| Formula | Symmetry | Method | Remark | Energy of mixing from CsTiBr3 and CsHfBr3 in the P63/mmc structure [meV/atom] |
|---|---|---|---|---|
| Cs2HfTiBr6 | P-3m1 | PET-OMat-S (machine-learned potential) | doubtful: the cell and its end members may not have kept one structure | -15.72 |